Computed values

When Sr2Pd6BiSb (C2/m, no. 12) is calculated with r2SCAN, the bare conduction-electron plasma energy Ep is 3.50 eV, the minimum Drude plasma frequency over polarization directions is 3.17 eV, the quasi-static Q_LSPR (−ε1/ε2) at 633 nm is 0.10, the solar absorptance at zero transmittance is 47 %, the VLT (10 nm film) is 31 % and the hyperbolic bandwidth is 0.00 eV.